Relaxed structures from a DFT study of Co on W's site beside O on Se's site in free-standing monolayer 2H-WSe2

They can include metastable forms and reference structures, such as a clean host or a free molecule. Learned potentials proposed many of the starting structures, and made any amorphous part.

A slab (CoOSe71W35, charge -1, net moment 4 μB), relaxed in r2SCAN+rVV10:
108
Lattice="19.7951 0 0 -9.8975 17.143 0 0 0 19" pbc="T T F"
Se -0.031 1.977 7.69
Se 3.238 1.895 7.943
Se 16.498 1.929 7.911
Se -1.678 4.798 7.897
Se 1.658 4.787 7.898
Se -0.002 7.645 7.931
Se -8.233 16.145 7.939
Se -4.926 16.173 7.944
Se 4.947 16.193 7.938
Se 8.279 16.203 7.938
Se 6.576 1.904 7.968
Se 9.89 1.908 7.98
Se 13.198 1.913 7.967
Se 4.943 4.753 7.956
Se 8.24 4.757 7.983
Se 11.539 4.761 7.981
Se 14.832 4.772 7.956
Se -3.307 7.63 7.954
Se 3.302 7.625 7.956
Se 6.595 7.614 7.977
Se 9.893 7.614 7.984
Se 13.191 7.619 7.979
Se -4.943 10.469 7.97
Se -1.647 10.484 7.963
Se 1.655 10.486 7.961
Se 4.952 10.477 7.97
Se 8.247 10.47 7.977
Se 11.55 10.468 7.977
Se -6.573 13.304 7.951
Se -3.288 13.328 7.967
Se 0.006 13.338 7.967
Se 3.303 13.338 7.966
Se 6.601 13.333 7.954
Se 9.9 13.322 7.953
Se -1.644 16.192 7.971
Se 1.651 16.197 7.968
Co 0.071 0.172 9.484
W -1.576 2.868 9.503
W 1.476 2.862 9.51
W 9.9 0.002 9.638
W 13.209 0.001 9.623
W 16.501 0.025 9.575
W 8.227 2.849 9.641
W 4.9 2.85 9.614
W 11.549 2.856 9.641
W 14.872 2.867 9.612
W -3.3 5.72 9.607
W -0.005 5.722 9.566
W 3.288 5.705 9.606
W 6.58 5.706 9.637
W 9.891 5.71 9.648
W 13.197 5.712 9.639
W -4.943 8.568 9.636
W -1.648 8.571 9.616
W 1.645 8.572 9.615
W 4.942 8.569 9.634
W 8.241 8.567 9.644
W 11.545 8.568 9.646
W -6.586 11.419 9.636
W -3.294 11.425 9.633
W 0.005 11.431 9.629
W 3.302 11.431 9.63
W 6.597 11.436 9.633
W 9.9 11.429 9.634
W -8.225 14.245 9.609
W -4.941 14.28 9.624
W -1.644 14.285 9.634
W 1.654 14.291 9.631
W 4.96 14.298 9.618
W 8.259 14.282 9.605
W -6.605 17.09 9.589
W -3.306 17.14 9.627
O -0.02 2.043 10.51
Se 3.14 1.894 11.21
Se 16.605 1.919 11.228
Se -1.62 4.721 11.233
Se 1.599 4.715 11.234
Se -8.29 16.222 11.202
Se 8.34 16.288 11.178
Se 6.546 1.902 11.29
Se 9.891 1.904 11.303
Se 13.23 1.907 11.287
Se 4.91 4.741 11.285
Se 8.229 4.754 11.305
Se 11.549 4.757 11.307
Se 14.867 4.757 11.286
Se -3.285 7.606 11.289
Se -0.001 7.598 11.266
Se 3.281 7.602 11.282
Se 6.584 7.612 11.303
Se 9.892 7.617 11.31
Se 13.202 7.615 11.304
Se -4.939 10.47 11.303
Se -1.642 10.469 11.29
Se 1.652 10.471 11.29
Se 4.948 10.479 11.297
Se 8.245 10.483 11.3
Se 11.549 10.48 11.303
Se -6.588 13.33 11.298
Se -3.295 13.332 11.295
Se 0.008 13.334 11.297
Se 3.313 13.344 11.289
Se 6.614 13.36 11.286
Se 9.898 13.354 11.282
Se -4.961 16.191 11.284
Se -1.654 16.192 11.296
Se 1.665 16.197 11.295
Se 4.989 16.213 11.272

A slab (CoOSe71W35, charge -1, net moment 2 μB), relaxed in r2SCAN+rVV10:
108
Lattice="19.7951 0 0 -9.8975 17.143 0 0 0 19" pbc="T T F"
Se -0.03 1.976 7.689
Se 3.245 1.9 7.937
Se 16.506 1.921 7.931
Se -1.677 4.806 7.89
Se 1.659 4.782 7.901
Se 0 7.645 7.931
Se 9.9 13.321 7.945
Se -8.209 16.137 7.909
Se -4.918 16.175 7.939
Se 4.934 16.187 7.934
Se 6.58 1.905 7.967
Se 9.891 1.909 7.981
Se 13.198 1.912 7.971
Se 4.945 4.755 7.957
Se 8.241 4.758 7.983
Se 11.54 4.761 7.984
Se 14.833 4.769 7.957
Se -3.307 7.63 7.954
Se 3.303 7.624 7.956
Se 6.596 7.615 7.977
Se 9.893 7.614 7.984
Se 13.192 7.618 7.978
Se -4.942 10.469 7.968
Se -1.646 10.484 7.962
Se 1.655 10.486 7.961
Se 4.953 10.478 7.97
Se 8.246 10.471 7.977
Se 11.55 10.467 7.975
Se -6.573 13.304 7.95
Se -3.286 13.327 7.965
Se 0.006 13.337 7.967
Se 3.302 13.336 7.969
Se 6.605 13.339 7.959
Se -1.642 16.191 7.971
Se 1.649 16.196 7.972
Se 8.278 16.223 7.957
Co 0.16 0.126 9.478
W -1.569 2.894 9.509
W 1.484 2.855 9.508
W 9.898 0.002 9.64
W 13.206 0 9.627
W 16.472 0.001 9.587
W 4.903 2.85 9.612
W 8.229 2.851 9.642
W 11.549 2.855 9.644
W 14.87 2.868 9.617
W -3.299 5.718 9.607
W -0.006 5.72 9.566
W 3.288 5.706 9.607
W 6.582 5.707 9.638
W 9.891 5.711 9.649
W 13.199 5.713 9.64
W -4.944 8.569 9.635
W -1.647 8.571 9.616
W 1.647 8.572 9.615
W 4.943 8.57 9.634
W 8.242 8.568 9.644
W 11.545 8.569 9.645
W -6.585 11.419 9.634
W -3.294 11.425 9.632
W 0.005 11.43 9.629
W 3.303 11.429 9.632
W 6.596 11.437 9.634
W 9.901 11.432 9.632
W -4.939 14.281 9.62
W -1.643 14.284 9.633
W 1.653 14.289 9.634
W 4.956 14.301 9.622
W 8.273 14.281 9.607
W 11.562 14.251 9.6
W -6.601 17.091 9.58
W -3.302 17.14 9.626
O -0.031 2.049 10.505
Se 3.145 1.893 11.208
Se 16.609 1.916 11.224
Se -1.618 4.734 11.242
Se 1.599 4.711 11.232
Se -8.28 16.221 11.205
Se 8.338 16.3 11.172
Se 6.548 1.901 11.29
Se 9.89 1.905 11.305
Se 13.228 1.907 11.292
Se 4.911 4.741 11.285
Se 8.23 4.755 11.306
Se 11.55 4.758 11.308
Se 14.868 4.758 11.289
Se -3.285 7.608 11.287
Se 0.001 7.598 11.265
Se 3.282 7.602 11.284
Se 6.585 7.613 11.303
Se 9.893 7.618 11.311
Se 13.202 7.617 11.304
Se -4.94 10.472 11.302
Se -1.642 10.468 11.29
Se 1.652 10.47 11.29
Se 4.95 10.479 11.298
Se 8.247 10.485 11.299
Se 11.549 10.481 11.301
Se -6.592 13.333 11.288
Se -3.297 13.332 11.294
Se 0.006 13.332 11.298
Se 3.312 13.34 11.291
Se 6.619 13.363 11.285
Se 9.904 13.354 11.284
Se -4.96 16.192 11.28
Se -1.654 16.191 11.297
Se 1.66 16.195 11.297
Se 4.97 16.203 11.289

A slab (CoOSe71W35, charge -1, net moment 2 μB), relaxed in r2SCAN+rVV10:
108
Lattice="19.7951 0 0 -9.8975 17.143 0 0 0 19" pbc="T T F"
Se -0.007 2.009 7.548
Se 16.477 1.934 7.808
Se -1.678 4.82 7.803
Se 8.209 16.151 7.807
Se 13.179 1.91 7.907
Se 4.955 4.741 7.948
Se 1.681 4.781 7.852
Se 11.53 4.766 7.945
Se 14.822 4.782 7.889
Se -3.312 7.644 7.903
Se 3.311 7.62 7.923
Se 13.184 7.631 7.943
Se 0.004 7.651 7.88
Se -1.654 10.495 7.928
Se 1.653 10.485 7.923
Se 4.955 10.468 7.941
Se -0.009 13.34 7.938
Se 3.29 13.328 7.922
Se 6.585 13.306 7.89
Se 1.631 16.194 7.928
Se 4.904 16.175 7.853
Se 3.276 1.855 7.964
Se 6.573 1.897 7.977
Se 9.877 1.908 7.955
Se 8.239 4.755 7.967
Se 6.602 7.612 7.959
Se 9.893 7.621 7.965
Se -4.954 10.49 7.953
Se 8.261 10.479 7.962
Se 11.55 10.485 7.973
Se -3.31 13.345 7.971
Se -6.603 13.361 8
Se 9.955 13.354 7.985
Se -4.982 16.185 8
Se -1.664 16.193 7.961
Se -8.437 16.298 8.219
Co 19.33 0.4 9.167
W -1.544 2.869 9.373
W 1.532 2.855 9.463
W 14.869 2.866 9.529
W -3.296 5.712 9.536
W -0.011 5.712 9.498
W 6.59 17.132 9.456
W 9.899 0.001 9.613
W 13.209 0 9.565
W 4.905 2.853 9.628
W 8.233 2.853 9.632
W 11.551 2.855 9.6
W 3.289 5.707 9.576
W 6.586 5.708 9.624
W 9.892 5.712 9.625
W 13.199 5.714 9.591
W -4.943 8.567 9.599
W -1.647 8.57 9.567
W 1.648 8.569 9.574
W 4.942 8.567 9.608
W 8.243 8.573 9.627
W 11.548 8.572 9.626
W -6.586 11.426 9.637
W -3.292 11.424 9.615
W 0.004 11.428 9.594
W 3.3 11.428 9.593
W 6.596 11.439 9.604
W 9.9 11.435 9.637
W -1.642 14.286 9.621
W 1.651 14.29 9.592
W 4.958 14.299 9.56
W 8.22 14.251 9.556
W -3.3 17.134 9.64
W -8.209 14.265 9.73
W -4.942 14.282 9.666
W -6.584 17.126 9.718
O -0.019 1.95 10.347
Se 8.47 16.341 10.953
Se 16.628 1.905 11.105
Se -1.615 4.682 11.147
Se 13.25 1.907 11.226
Se 1.58 4.709 11.181
Se 14.881 4.742 11.218
Se -3.277 7.587 11.233
Se -0.005 7.581 11.21
Se 3.317 13.348 11.241
Se 5.013 16.221 11.203
Se 3.139 1.938 11.253
Se 6.564 1.907 11.295
Se 9.909 1.905 11.278
Se 4.91 4.762 11.276
Se 8.239 4.76 11.291
Se 11.563 4.755 11.269
Se 3.274 7.602 11.253
Se 6.583 7.618 11.284
Se 9.896 7.617 11.29
Se 13.212 7.606 11.27
Se -4.929 10.454 11.282
Se -1.634 10.454 11.257
Se 1.652 10.465 11.252
Se 4.943 10.481 11.266
Se 8.234 10.485 11.286
Se 11.55 10.473 11.298
Se -6.555 13.294 11.349
Se -3.271 13.317 11.297
Se 0.019 13.327 11.268
Se 6.588 13.37 11.256
Se 9.865 13.36 11.297
Se -4.911 16.182 11.342
Se -1.632 16.189 11.29
Se 1.679 16.197 11.254
Se -8.131 16.127 11.452

A slab (CoOSe71W35, charge -1, net moment 6 μB), relaxed in r2SCAN+rVV10:
108
Lattice="19.7951 0 0 -9.8975 17.143 0 0 0 19" pbc="T T F"
Se 0 1.966 7.68
Se 3.28 1.917 7.926
Se 16.515 1.917 7.926
Se -1.667 4.787 7.897
Se 1.668 4.787 7.897
Se 0 7.644 7.931
Se -6.569 13.312 7.935
Se 6.569 13.312 7.935
Se -4.926 16.181 7.936
Se 4.926 16.181 7.937
Se 6.592 1.908 7.972
Se 9.898 1.91 7.982
Se 13.203 1.908 7.972
Se 4.957 4.766 7.956
Se 8.25 4.761 7.984
Se 11.546 4.761 7.984
Se 14.839 4.766 7.956
Se -3.303 7.625 7.956
Se 3.304 7.625 7.956
Se 6.601 7.619 7.979
Se 9.898 7.618 7.989
Se 13.195 7.619 7.979
Se -4.946 10.472 7.976
Se -1.649 10.484 7.962
Se 1.65 10.484 7.962
Se 4.947 10.472 7.976
Se 8.247 10.474 7.98
Se 11.549 10.474 7.98
Se -3.292 13.333 7.973
Se 0 13.337 7.969
Se 3.292 13.333 7.973
Se 9.898 13.347 7.986
Se -8.242 16.176 7.952
Se -1.643 16.194 7.971
Se 1.644 16.194 7.971
Se 8.243 16.176 7.953
Co 0 0.196 9.495
W -1.537 2.861 9.504
W 1.538 2.861 9.504
W 3.333 -0.002 9.585
W 9.898 0.003 9.641
W 16.462 -0.002 9.585
W 4.917 2.865 9.614
W 8.24 2.855 9.644
W 11.556 2.855 9.644
W 14.879 2.865 9.614
W -3.293 5.71 9.607
W 0 5.719 9.566
W 3.293 5.71 9.607
W 6.591 5.712 9.64
W 13.204 5.712 9.64
W -4.942 8.565 9.637
W -1.646 8.571 9.616
W 1.646 8.571 9.616
W 4.942 8.565 9.637
W 8.243 8.572 9.648
W 11.553 8.572 9.648
W -6.591 11.436 9.639
W -3.293 11.426 9.634
W 0 11.429 9.631
W 3.293 11.426 9.634
W 6.591 11.436 9.639
W 9.898 11.427 9.64
W -8.174 14.25 9.616
W -4.955 14.288 9.625
W -1.644 14.29 9.636
W 1.644 14.29 9.636
W 4.955 14.287 9.625
W 8.175 14.25 9.616
W -3.303 17.136 9.629
W 3.303 17.136 9.629
W 9.898 5.713 9.651
O 0 2.037 10.513
Se 3.176 1.913 11.221
Se 16.619 1.913 11.221
Se -1.607 4.712 11.233
Se 1.608 4.712 11.233
Se -8.306 16.254 11.187
Se 8.306 16.253 11.188
Se 6.56 1.906 11.29
Se 9.898 1.906 11.307
Se 13.236 1.905 11.29
Se 4.921 4.753 11.288
Se 8.239 4.758 11.309
Se 11.557 4.758 11.309
Se 14.874 4.753 11.288
Se -3.281 7.601 11.286
Se 0 7.595 11.266
Se 3.281 7.601 11.286
Se 6.588 7.615 11.307
Se 9.898 7.621 11.311
Se 13.207 7.615 11.307
Se -4.941 10.472 11.3
Se -1.645 10.467 11.293
Se 1.645 10.467 11.293
Se 4.941 10.472 11.3
Se 8.245 10.485 11.307
Se 11.55 10.485 11.307
Se -6.578 13.336 11.32
Se -3.3 13.338 11.292
Se 0 13.332 11.3
Se 3.3 13.338 11.292
Se 6.578 13.336 11.32
Se 9.898 13.373 11.263
Se -4.965 16.2 11.29
Se -1.655 16.194 11.301
Se 1.655 16.194 11.301
Se 4.965 16.2 11.29

A slab (CoOSe71W35, charge -1, net moment 2 μB), relaxed in HSE06:
108
Lattice="19.7233 0 0 -9.8616 17.0809 0 0 0 19" pbc="T T F"
Se -6.527 13.243 7.829
Se 6.527 13.243 7.829
Se 9.862 13.257 7.817
Se -8.131 16.077 7.768
Se -4.883 16.123 7.838
Se 4.883 16.123 7.838
Se 8.131 16.077 7.767
Se 0 1.793 7.864
Se 3.217 1.94 7.91
Se 6.555 1.909 7.906
Se 9.862 1.905 7.912
Se 13.168 1.909 7.906
Se 16.506 1.94 7.91
Se 4.926 4.743 7.903
Se 8.215 4.738 7.913
Se 11.509 4.738 7.913
Se 14.798 4.743 7.903
Se -1.643 4.754 7.884
Se 1.643 4.755 7.884
Se -3.284 7.589 7.891
Se 0 7.607 7.881
Se 3.284 7.589 7.891
Se 6.57 7.578 7.897
Se 9.862 7.575 7.898
Se 13.154 7.578 7.898
Se -4.917 10.421 7.879
Se -1.639 10.44 7.884
Se 1.639 10.44 7.884
Se 4.917 10.421 7.879
Se 8.209 10.416 7.869
Se 11.514 10.416 7.869
Se -3.267 13.279 7.876
Se 0 13.289 7.886
Se 3.266 13.279 7.876
Se -1.635 16.141 7.895
Se 1.635 16.141 7.895
Co 9.861 16.592 9.245
W 0 5.719 9.546
W -1.642 8.548 9.549
W 1.642 8.548 9.549
W 8.215 8.535 9.55
W 11.508 8.535 9.55
W -6.566 11.379 9.526
W -3.283 11.385 9.542
W 0 11.391 9.547
W 3.283 11.385 9.542
W 6.566 11.379 9.526
W 9.862 11.381 9.508
W -8.176 14.209 9.451
W -4.923 14.23 9.516
W -1.64 14.236 9.548
W 1.639 14.236 9.548
W 4.923 14.23 9.516
W 8.175 14.209 9.45
W -6.522 17.061 9.486
W -3.292 17.077 9.549
W 3.292 17.077 9.549
W 6.523 17.061 9.486
W 9.862 0.003 9.564
W 8.207 2.842 9.572
W 11.516 2.842 9.572
W -1.509 2.898 9.556
W 1.509 2.899 9.556
W 4.898 2.853 9.562
W 14.826 2.852 9.562
W -3.283 5.7 9.558
W 3.283 5.7 9.558
W 6.567 5.69 9.568
W 9.862 5.688 9.57
W 13.157 5.69 9.568
W -4.926 8.538 9.553
W 4.926 8.538 9.553
O 0 2.248 10.619
Se -8.309 16.208 10.988
Se 8.309 16.207 10.988
Se 9.862 13.319 11.12
Se 3.175 1.885 11.174
Se 6.542 1.89 11.22
Se 9.862 1.896 11.229
Se 13.181 1.89 11.22
Se 16.548 1.885 11.175
Se 4.913 4.74 11.226
Se 8.212 4.742 11.23
Se 11.512 4.742 11.23
Se 14.81 4.74 11.226
Se -1.621 4.772 11.232
Se 1.621 4.772 11.233
Se -3.281 7.598 11.216
Se 0 7.607 11.212
Se 3.281 7.598 11.216
Se 6.572 7.596 11.218
Se 9.862 7.597 11.216
Se 13.151 7.596 11.218
Se -4.933 10.444 11.203
Se -1.644 10.445 11.209
Se 1.644 10.445 11.209
Se 4.933 10.444 11.203
Se 8.223 10.453 11.188
Se 11.5 10.453 11.188
Se -6.585 13.297 11.17
Se -3.295 13.287 11.196
Se 0 13.287 11.211
Se 3.295 13.287 11.196
Se 6.585 13.297 11.17
Se -4.942 16.117 11.196
Se -1.65 16.131 11.215
Se 1.65 16.131 11.215
Se 4.942 16.117 11.196

A slab (CoOSe71W35, charge -1, net moment 4 μB), relaxed in HSE06:
108
Lattice="19.7233 0 0 -9.8616 17.0809 0 0 0 19" pbc="T T F"
Se -0.025 2.019 7.691
Se 16.446 1.913 7.93
Se -1.676 4.802 7.899
Se 1.657 4.796 7.896
Se -0.002 7.631 7.936
Se 9.864 13.258 7.949
Se -8.181 16.074 7.936
Se -4.896 16.112 7.946
Se 4.917 16.131 7.947
Se 8.219 16.13 7.935
Se 3.216 1.888 7.957
Se 6.552 1.897 7.974
Se 9.855 1.902 7.987
Se 13.152 1.906 7.977
Se 4.926 4.736 7.961
Se 8.211 4.739 7.988
Se 11.499 4.742 7.988
Se 14.781 4.753 7.964
Se -3.296 7.609 7.961
Se 3.292 7.605 7.961
Se 6.571 7.585 7.981
Se 9.858 7.582 7.988
Se 13.145 7.588 7.985
Se -4.923 10.43 7.975
Se 4.933 10.44 7.974
Se 8.215 10.426 7.981
Se 11.51 10.423 7.981
Se -1.64 10.451 7.97
Se 1.648 10.453 7.968
Se -6.548 13.251 7.958
Se -3.274 13.279 7.973
Se 0.006 13.292 7.975
Se 3.289 13.289 7.974
Se 6.575 13.279 7.963
Se -1.635 16.134 7.979
Se 1.643 16.138 7.977
Co 0.053 0.136 9.477
W -1.569 2.892 9.507
W 1.472 2.895 9.512
W 9.864 0.003 9.643
W 13.156 0.002 9.63
W 16.433 0 9.584
W 4.882 2.841 9.615
W 8.197 2.839 9.644
W 11.507 2.845 9.646
W 14.819 2.857 9.618
W -3.29 5.707 9.612
W -0.003 5.716 9.568
W 3.28 5.693 9.607
W 6.556 5.685 9.638
W 13.151 5.69 9.643
W -4.925 8.539 9.64
W -1.643 8.547 9.62
W 1.64 8.548 9.618
W 4.926 8.541 9.635
W 8.212 8.531 9.645
W 11.503 8.532 9.647
W -6.56 11.372 9.637
W -3.282 11.385 9.637
W 0.005 11.393 9.633
W 3.29 11.391 9.634
W 6.571 11.388 9.635
W 9.864 11.38 9.633
W -4.918 14.228 9.626
W -1.637 14.233 9.638
W 1.647 14.239 9.637
W 4.937 14.245 9.623
W 8.241 14.213 9.605
W 11.515 14.179 9.607
W -6.569 17.009 9.591
W -3.291 17.079 9.631
W 9.855 5.688 9.65
O -0.008 2.08 10.499
Se 3.121 1.888 11.2
Se 16.551 1.908 11.221
Se -1.614 4.725 11.238
Se 1.598 4.725 11.239
Se -8.245 16.146 11.2
Se 8.284 16.206 11.19
Se 6.521 1.897 11.289
Se 9.854 1.898 11.304
Se 13.183 1.902 11.289
Se 4.893 4.725 11.283
Se 8.199 4.737 11.303
Se 11.508 4.74 11.307
Se 14.815 4.74 11.287
Se -3.274 7.586 11.29
Se -0.001 7.581 11.266
Se 3.272 7.581 11.282
Se 6.561 7.583 11.301
Se 9.856 7.587 11.309
Se 13.154 7.587 11.304
Se -4.921 10.433 11.303
Se -1.636 10.435 11.291
Se 1.646 10.437 11.291
Se 4.931 10.441 11.298
Se 8.215 10.439 11.297
Se 11.508 10.436 11.3
Se -6.566 13.276 11.29
Se -3.283 13.284 11.296
Se 0.007 13.287 11.299
Se 3.3 13.294 11.291
Se 6.592 13.305 11.281
Se 9.862 13.289 11.285
Se -4.933 16.128 11.287
Se -1.647 16.134 11.297
Se 1.656 16.138 11.298
Se 4.958 16.149 11.277

A slab (CoOSe71W35, charge -1, net moment 6 μB), relaxed in HSE06:
108
Lattice="19.7233 0 0 -9.8616 17.0809 0 0 0 19" pbc="T T F"
Se 0 1.992 7.685
Se 3.261 1.907 7.94
Se 16.461 1.907 7.939
Se -1.664 4.787 7.898
Se 1.665 4.787 7.898
Se 0 7.624 7.935
Se -6.539 13.256 7.94
Se 6.539 13.256 7.941
Se -8.186 16.102 7.95
Se -4.897 16.117 7.94
Se 4.897 16.117 7.94
Se 6.568 1.901 7.976
Se 9.862 1.903 7.986
Se 13.156 1.901 7.976
Se 4.938 4.749 7.96
Se 8.219 4.743 7.988
Se 11.504 4.743 7.988
Se 14.785 4.749 7.96
Se -3.293 7.602 7.96
Se 3.293 7.602 7.96
Se 6.577 7.59 7.982
Se 9.862 7.589 7.992
Se 13.147 7.59 7.982
Se -4.926 10.431 7.978
Se -1.643 10.447 7.966
Se 1.643 10.447 7.966
Se 4.927 10.431 7.978
Se 8.216 10.433 7.983
Se 11.508 10.433 7.983
Se -3.276 13.282 7.975
Se 0 13.288 7.972
Se 3.276 13.282 7.975
Se 9.862 13.293 7.988
Se -1.635 16.135 7.975
Se 1.635 16.135 7.975
Se 8.187 16.102 7.95
Co -0.001 0.159 9.503
W -1.529 2.878 9.506
W 1.529 2.879 9.506
W 9.862 0.003 9.642
W 8.21 2.844 9.644
W 11.513 2.844 9.644
W 4.9 2.855 9.615
W 14.823 2.855 9.615
W -3.284 5.696 9.608
W 0 5.708 9.566
W 3.284 5.696 9.608
W 6.567 5.691 9.64
W 13.156 5.691 9.64
W -4.925 8.535 9.637
W -1.641 8.543 9.617
W 1.641 8.543 9.617
W 4.925 8.535 9.637
W 8.213 8.539 9.648
W 11.51 8.539 9.648
W -6.563 11.387 9.639
W -3.281 11.383 9.635
W 0 11.389 9.631
W 3.281 11.383 9.635
W 6.563 11.387 9.639
W 9.862 11.381 9.639
W -8.142 14.188 9.615
W -4.929 14.231 9.626
W -1.637 14.237 9.636
W 1.637 14.237 9.636
W 4.929 14.231 9.626
W 8.142 14.188 9.615
W -6.524 17.066 9.59
W -3.286 17.074 9.63
W 3.286 17.074 9.629
W 6.525 17.067 9.59
W 9.862 5.691 9.65
O 0 2.064 10.506
Se 3.162 1.905 11.211
Se 16.56 1.905 11.212
Se -1.604 4.713 11.235
Se 1.604 4.713 11.235
Se -8.247 16.174 11.2
Se 8.246 16.174 11.2
Se 6.537 1.899 11.287
Se 9.862 1.899 11.304
Se 13.186 1.899 11.287
Se 4.904 4.737 11.285
Se 8.209 4.741 11.305
Se 11.515 4.741 11.305
Se 14.819 4.737 11.285
Se -3.271 7.578 11.284
Se 0 7.574 11.263
Se 3.271 7.578 11.284
Se 6.565 7.587 11.304
Se 9.862 7.591 11.308
Se 13.158 7.587 11.304
Se -4.922 10.432 11.298
Se -1.639 10.431 11.291
Se 1.639 10.431 11.291
Se 4.922 10.432 11.298
Se 8.215 10.444 11.303
Se 11.508 10.444 11.303
Se -6.549 13.28 11.315
Se -3.284 13.286 11.291
Se 0 13.283 11.298
Se 3.284 13.286 11.291
Se 6.549 13.28 11.315
Se 9.862 13.319 11.258
Se -4.933 16.134 11.291
Se -1.646 16.135 11.298
Se 1.646 16.135 11.298
Se 4.933 16.134 11.29

A slab (CoOSe71W35, charge -1, net moment 2 μB), relaxed in HSE06:
108
Lattice="19.7233 0 0 -9.8616 17.0809 0 0 0 19" pbc="T T F"
Se -0.02 2.018 7.686
Se 16.455 1.908 7.949
Se -1.673 4.801 7.899
Se 1.659 4.789 7.904
Se -0.001 7.627 7.94
Se -8.155 16.071 7.921
Se -4.889 16.115 7.948
Se 4.896 16.122 7.946
Se 3.236 1.9 7.951
Se 6.559 1.901 7.978
Se 9.856 1.904 7.991
Se 13.15 1.905 7.98
Se 4.931 4.743 7.967
Se 8.213 4.743 7.993
Se 11.499 4.745 7.993
Se 14.78 4.751 7.966
Se -3.296 7.607 7.964
Se 3.293 7.604 7.965
Se 6.573 7.59 7.987
Se 9.857 7.588 7.994
Se 13.143 7.591 7.988
Se -4.924 10.431 7.979
Se -1.642 10.449 7.972
Se 4.93 10.438 7.981
Se 8.215 10.435 7.988
Se 11.506 10.431 7.985
Se 1.646 10.45 7.972
Se -6.542 13.25 7.96
Se -3.273 13.279 7.975
Se 0.003 13.29 7.978
Se 3.281 13.285 7.98
Se 6.561 13.276 7.968
Se 9.86 13.28 7.967
Se -1.635 16.134 7.981
Se 1.636 16.136 7.981
Se 8.205 16.134 7.963
Co 0.107 0.118 9.487
W -1.549 2.902 9.513
W 1.496 2.883 9.514
W 6.576 -0.001 9.634
W 9.86 0.004 9.647
W 13.147 0 9.635
W 4.89 2.846 9.62
W 8.201 2.844 9.649
W 11.508 2.846 9.65
W 14.816 2.858 9.622
W -3.29 5.703 9.614
W -0.004 5.712 9.571
W 3.28 5.695 9.613
W 6.56 5.69 9.645
W 13.152 5.693 9.645
W -4.927 8.539 9.642
W -1.643 8.545 9.622
W 1.64 8.546 9.622
W 4.925 8.54 9.642
W -6.561 11.374 9.641
W -3.282 11.384 9.639
W 0.002 11.39 9.637
W 3.285 11.387 9.64
W 6.566 11.389 9.643
W 9.864 11.389 9.641
W -8.186 14.197 9.609
W -4.916 14.228 9.629
W -1.638 14.233 9.641
W 1.641 14.237 9.642
W 4.925 14.242 9.632
W 8.209 14.214 9.619
W -6.553 17.033 9.59
W 6.529 17.063 9.598
W 9.856 5.692 9.655
W 8.213 8.539 9.652
W 11.504 8.539 9.651
O -0.016 2.079 10.503
Se 3.139 1.895 11.209
Se 16.554 1.907 11.218
Se -1.613 4.729 11.245
Se 1.599 4.717 11.24
Se -8.231 16.148 11.208
Se 8.254 16.203 11.203
Se 6.528 1.898 11.294
Se 9.855 1.901 11.308
Se 13.18 1.902 11.294
Se 4.897 4.73 11.288
Se 8.202 4.741 11.309
Se 11.509 4.743 11.31
Se 14.814 4.74 11.291
Se -3.275 7.584 11.29
Se -0.001 7.578 11.269
Se 3.271 7.58 11.288
Se 6.562 7.587 11.308
Se 9.858 7.592 11.314
Se 13.154 7.589 11.307
Se -4.921 10.433 11.305
Se -1.638 10.432 11.295
Se 1.642 10.433 11.296
Se 4.926 10.439 11.304
Se 8.216 10.446 11.304
Se 11.507 10.443 11.306
Se -6.56 13.278 11.295
Se -3.283 13.283 11.299
Se 0.002 13.284 11.303
Se 3.289 13.289 11.298
Se 6.575 13.299 11.297
Se 9.866 13.309 11.281
Se -4.93 16.132 11.288
Se -1.647 16.134 11.302
Se 1.646 16.137 11.303
Se 4.93 16.139 11.297
